fcc Cu Σ7(111) twist GB with a solute Al atom, solute coverage of one atom per 1.16 nm² by r2SCAN (remark: this method missed its lab check) => minimum segregation energy over all sites, relative to a substitutional site in bulk Cu (negative if bound) -0.08 eV